r2SCAN+rVV10//rev-vdW-DF2 run on H2O adsorbed on Mo(321) with a precoverage of 3.0 (CH3)3CN nm⁻², 1.67 nm² of surface per periodic cell (remark: the same calculation in rev-vdW-DF2 missed its lab check on clean surfaces; the layer rearranges into a lower form than its reference; the search may have missed a lower arrangement of the layer; the clean surface's cell may differ in width) finished: change in adsorption energy from the clean surface (positive if weaker) = 0.09 eV
RPBE//rev-vdW-DF2 run on Rh(hfac)(CO)2 adsorbed on Rh(211) precovered with 5.6 NH per nm², 1.78 nm² cell, hfac: hexafluoroacetylacetonate (remark: the same calculation in rev-vdW-DF2 missed its lab check on clean surfaces; it binds differently on the clean surface) finished: change in adsorption energy from the clean surface (positive if weaker) = 1.76 eV
r2SCAN+rVV10//rev-vdW-DF2 run on TaBr5 on Si-terminated TaSi2(10-12) with 11.8 preadsorbed Si atoms per nm², 1.53 nm² of surface per periodic cell (remark: the same calculation in rev-vdW-DF2 missed its lab check on clean surfaces; an adsorbed state may be short-lived; the clean surface was searched harder than the layer) finished: change in adsorption energy from the clean surface (positive if weaker) = 0.56 eV
optB88-vdW//rev-vdW-DF2 run on CH2OH adsorbed on Ir(111) precovered with 1.9 (MeCp) per nm², 1.61 nm² cell (remark: the same calculation in rev-vdW-DF2 missed its lab check on clean surfaces; the clean surface's cell may differ in width) finished: change in adsorption energy from the clean surface (positive if weaker) = 0.17 eV
r2SCAN+rVV10//rev-vdW-DF2 run on SiH3N(CH3)2 on Si-terminated Mo3Si(110) with 5.9 I atoms per nm² preadsorbed, 1.35 nm² of surface per periodic cell (remark: the same calculation in rev-vdW-DF2 missed its lab check on clean surfaces; it binds differently on the clean surface) finished: change in adsorption energy from the clean surface (positive if weaker) = 2.06 eV
optB88-vdW//rev-vdW-DF2 run on CHOH on acac-precovered Ru(10-15) (1.8 acac/nm²), 1.69 nm² cell, acac: acetylacetonate (remark: the same calculation in rev-vdW-DF2 missed its lab check on clean surfaces; the clean surface's cell may differ in width) finished: change in adsorption energy from the clean surface (positive if weaker) = -0.02 eV
r2SCAN+rVV10//rev-vdW-DF2 run on SiHI2 coadsorbed with a pre-existing acetylacetonate adlayer (1.9 acac per nm²) on a Ni/Si-terminated NiSi(111) slab, 1.54 nm² cell, acac: acetylacetonate (remark: the same calculation in rev-vdW-DF2 missed its lab check on clean surfaces; an adsorbed state may be short-lived; the clean surface's cell may differ in width) finished: change in adsorption energy from the clean surface (positive if weaker) = 0.31 eV
rev-vdW-DF2 run on Co(tmeda)Cl2 adsorbed on Co/Si-terminated CoSi(100) precovered with 6.4 Cl per nm², 1.56 nm² cell, tmeda: tetramethylethylenediamine (remark: this method missed its lab check on clean surfaces; it binds differently on the clean surface) finished: change in adsorption energy from the clean surface (positive if weaker) = 2.47 eV
optB88-vdW//rev-vdW-DF2 run on HI adsorbed on Si-terminated PtSi(011) (axes b < a < c) precovered with 6.3 I per nm², 1.58 nm² cell (remark: the same calculation in rev-vdW-DF2 missed its lab check on clean surfaces; the surface itself rearranges; an adsorbed state may be short-lived) finished: change in adsorption energy from the clean surface (positive if weaker) = 0.03 eV